According to DFT (r2SCAN), a neutral vacant P site (site 3 of 4) in In5AlP6 [Pmm2] (periodic cell with 24 atoms) (remark: doubtful: the moment doesn't fit the electron count, so bands are partly filled on this k-mesh) has a net spin magnetic moment per cell of 0.896 Bohr magnetons and a highest spin magnetic moment among all atomic sites of 0.106 Bohr magnetons.
At the MS2 level, the (110) surface of BiNbO4 [Cmc21] (11.3 Å film) shows an electron affinity (EA) of 3.7 eV.
At the DFT-PBEsol level, the Pd6Ge2As (10-10) surface [P-62m] (t_film = 11.9 Å) shows a surface energy γ of 1.5 J/m².
At the r²SCAN+D3(BJ) level, ZrS2IBr [P-1] shows a direction-averaged hole mass mh (harmonic mean) of 1.865 m_0.
At the DFT (LDA) level, a neutral N vacancy (site 6 of 8) in Ge3Si3N8 [Cc] (28-atom cell, from the pure elements) (remark: doubtful: it includes the strain energy of another functional's geometry) shows a ΔEf of 4.8 eV.
At the r²SCAN+rVV10 level, the (010) surface of TiCoSn [Pnma] (8.1 Å film) shows a surface energy γ of 2.0 J/m².
At the DFT-PBEsol level, Ni substituting for Li in a sheet of LiH2N (25% Ni) shows a theoretical energy gap between occupied and unoccupied states of 0.349 eV.
According to TM, the thortveitite-type scandium pyrogermanate (110) surface (t_film = 15.4 Å) (remark: doubtful: it includes the strain energy of another functional's geometry) has a surface energy γ of 1.1 J/m².
According to r²SCAN+SOC, a Na-on-Ca substitution (14-fold site) in Ca2PdAu3In2 [P3m1] (substituted fraction x = 1/8) has a density of states within about 0.4 eV of the Fermi energy of 0.416 states/eV per atom.
According to DFT-PBEsol, a neutral vacant Al site (next to 8 Al, 2 Mo, 1 Ta and 1 Ti) in TiTaMo2Al8 [Imm2] (36-site supercell, all Δμ = 0 relative to the elemental phases) has a ΔEf of 1.4 eV.
According to DFT-PBEsol, the Zr3NO (0001) surface [R-3] (t_film = 10.4 Å) has a WF of 4.1 eV.
At the vdW-DF2 level, a neutral vacant Ge site in Pd7Ge [Fm-3m] (32-atom supercell, Pd-rich conditions) shows a ΔEf of 0.8 eV.